Computed values

According to RPBE, C in fcc Ir: grain-boundary diffusion, Σ9 (221)[1$\bar{1}$0] symmetric tilt (remark: the same calculation in r2SCAN missed its lab check) has a ΔE$_{sub}$ of C relative to the most stable C state there of 1.51 eV and an energy penalty for interstitial occupancy by C relative to its most stable state there of 0.00 eV.
According to RPBE, C diffusing along the Σ11 (113)[1$\bar{1}$0] STGB of fcc Cu (remark: the same calculation in r2SCAN missed its lab check) has a ΔE$_{sub}$ of C relative to the most stable C state there of 0.86 eV and an energy penalty for interstitial occupancy by C relative to its most stable state there of 0.00 eV.
At the DFT-r2SCAN level, C lattice diffusion in bcc Ta (remark: this method missed its lab check) shows a ΔE$_{sub}$ of C relative to the most stable C state there of 3.10 eV and an energy penalty for interstitial occupancy by C relative to its most stable state there of 0.00 eV.
At the RPBE level, C diffusion along the Σ13 (431)[$\bar{1}$11] STGB in bcc Mo (remark: the same calculation in r2SCAN missed its lab check) shows a ΔE$_{sub}$ of C relative to the most stable C state there of 1.28 eV and an energy penalty for interstitial occupancy by C relative to its most stable state there of 0.00 eV.